DFT results

Q: What does DFT-r2SCAN give for the (11-20) facet of trigonal yttrium carbide (Y2C) (space group P-3m1) (5.3 Å thin film)?
A: The density of states within about 0.2 eV of the Fermi energy is 0.744 states/eV per atom.